Computed values

Q: What does PBEsol give for monoclinic ordered NiGe0.25Si0.75 (space group Pm, #6) (-2% biaxial strain parallel to (001))?
A: The maximum first-shell bond length around germanium is 2.665 angstrom and the perpendicular strain ε⊥ along the (001) normal is 2.321 %.

Q: What does SCAN give for tetragonal CuI2 (space group P4/mmm, #123) (remark: doubtful: it includes the strain energy of another functional's geometry)?
A: The ΔHf is 0.0 eV atom⁻¹.